First-principles data

CdSnPAs (I2₁2₁2₁, No. 24); PET-OMAD-S (machine-learned potential); bulk modulus: 58 GPa
Si5GeSn4 (R3m); GFN1-xTB (tight binding); bulk modulus: 66 GPa
MgV₂O₆ (magnesium metavanadate) (C2/m, No. 12); PBEsol; bulk modulus: 39 GPa
hafnium tantalum niobium nitride Hf₂Ta₃NbN₆ (P-6m2, No. 187); PBEsol; bulk modulus: 328 GPa
Hf-Sn compound Hf₂Sn (I4/mmm, No. 139); r²SCAN; bulk modulus: 121 GPa
TaMo3Se7Te (P3m1); HSE06+D3(BJ); bulk modulus: 67 GPa
sodium lithium strontium phosphide Na₂Li₂SrP₂ (R-3m, No. 166); PBEsol; bulk modulus: 37 GPa
Ga₂AlInN₂As₂ (Pm, No. 6); PET-OMAD-S (machine-learned potential); bulk modulus: 99 GPa